Computed values

According to Boltzmann equation in PET-MAD, on a structure that the potential relaxed and DFT didn't, AgCdGaTe3 (space group Cm) (temperature: 300) has an average lattice thermal conductivity at room temperature from the Boltzmann transport equation with a machine-learned potential of 2.37 W m⁻¹ K⁻¹, a lattice thermal conductivity along the most conductive direction at room temperature from the Boltzmann transport equation with a machine-learned potential of 2.62 W m⁻¹ K⁻¹, a lattice thermal conductivity along the least conductive direction at room temperature (BTE, machine-learned potential) of 2.18 W m⁻¹ K⁻¹, a highest-to-lowest directional ratio of lattice thermal conductivity κl at room temperature obtained by solving the BTE with a machine learning potential (MLP) of 1.20, a mean lattice contribution to the thermal conductivity at room temperature with all elements monoisotopic (Boltzmann equation, machine-learnt potential) of 2.39 W m⁻¹ K⁻¹ and a mean relative phonon linewidth at room temperature (BTE, machine-learning potential) of 2.92 %. According to phonons alone in r2SCAN, at 300 K, Zr3GaO (space group Cmcm, No. 63) has a mean free path of conduction electrons at room temperature with the r2SCAN meta-GGA of 4.6 nm. According to r2SCAN+rVV10, SnAsSe3 (space group R3m, No. 160) has a formation enthalpy of -0.2 eV per atom. According to a learned potential, quasi-harmonic to first order, on a structure that the potential relaxed and DFT didn't, Sc2TiO5 (space group Cmc21, No. 36) has a direction-averaged linear CTE at room temperature (MLIP) of 4.7 10⁻⁶/K, a MLIP-predicted mean CLTE, 300 K to 1000 K of 6.1 10⁻⁶/K, a MLIP-predicted mode-averaged Gruneisen parameter at room temperature of 0.99, a thermal pressure coefficient αK_T at room temperature (MLIP) of 2.42 MPa/K, an αa(300 K) from a machine-learned interatomic potential of 4.1 10⁻⁶/K and a linear thermal expansion coefficient along the b axis at room temperature from a machine-learned potential of 3.9 10⁻⁶/K. According to HSEsol, In3AlSb4 (space group P-43m, No. 215) has a computed band gap Eg of 0.9 eV. At the DFT-r2SCAN level, AlZr3N2 (space group P63/mmc, No. 194) shows an electrical resistivity of a square nanowire 8 nm wide at room temperature (r2SCAN, with any SOC correction) of 83.6 uOhm cm, an electron Drude lifetime τD at room temperature from r2SCAN, with spin–orbit correction if any of 10.3 fs, an electron-phonon resistivity at 77 K in the Ziman approximation of 6.22 uOhm cm, an ωp (r2SCAN + SOC correction, if any) of 2.72 eV, a (1/ρ)(dρ/dT) of the phonon-limited resistivity at room temperature in r2SCAN with any SOC correction of 0.419 % per K and a ratio of worst-direction to best-direction resistivity in r2SCAN, after any SOC correction of 1.14. According to DFT-r2SCAN, the (110) face of GaTiTaO6 (space group P42nm, No. 102) has a surface energy γ of 0.8 J/m2. According to r2SCAN+rVV10, HfGeO4 (space group I41/a) (gap: HSE06, wavelength: 589, thickness: 500) has a computed EP at the smallest direct gap of 0.05 eV. According to r2SCAN+U, DyCrTeO6 (space group P-31c, No. 163) has a formation enthalpy of -2.4 eV per atom. At the DFT-r2SCAN level, Li9SrAl3 (space group C2/m, No. 12) shows an atomic volume of 20 Å3/atom. According to DFT-r2SCAN, the (10-10) surface of InAlO3 (space group P63/mmc) has a surface energy γ of 1.2 J/m2. According to DFT-r2SCAN, Zr5TaN6 (space group C2/m, No. 12) has an intrinsic resistivity at 300 K of 28 uOhm cm. According to DFT-r2SCAN, Ag2CdSiTe4 (space group I-42m) has a shear modulus of elasticity of 15 GPa and an elastic modulus of 39 GPa. According to r2SCAN+rVV10, Hg2ZnS3 (space group Cc, No. 9) has a computed band gap Eg of 0.5 eV. According to r2SCAN+rVV10, the (100) face of CuAsTe (space group Pnma, No. 62) has a surface energy γ of 0.5 J/m2. According to DFT-r2SCAN, B2 NiAl (space group Pm-3m) has a shear modulus of elasticity of 84 GPa and an elastic modulus of 218 GPa. In the lab, it shows a shear modulus of 71.5 GPa (B2, 298 K) and a Young's modulus of 206 GPa (B2).